DFT-PBE gives Al2As2GaInN2 (Cmm2) an average distance d_avg from Al to the 2 nearest atoms of 1.922 angstrom.

DFT-PBE gives AlAs3GaIn3N2 (Cm) an average distance d_avg from Al to the 2 nearest atoms of 1.907 angstrom and an average distance d_avg from Ga to the 2 nearest atoms of 2.199 angstrom.

DFT-PBEsol predicts that Al3As2GaN2 (Fmm2) has an average distance d_avg from Al to the 2 nearest atoms of 1.968 angstrom.